Task: estimate the PBEsol result for CuSnF6 (space group P-1).
Answer: maximum local spin moment 0.742 μ_B